DFT results

At the r²SCAN level, MgCuAgSnTe4 (space group P222, No. 16) (periodic 1/1 multilayer) shows a density of 5.405 g/cm³, a mean distance to the nearest neighbour of 2.667 Å, a lattice constant a of 6.240 Å, a lattice constant b of 6.295 Å, a lattice constant c of 6.451 Å and a mean distance from Cu to its 4 nearest neighbours of 2.590 Å. At the PBEsol level, VPt (space group P4/mmm) shows a density of states within about 0.4 eV of the Fermi level of 0.834 states/eV per atom.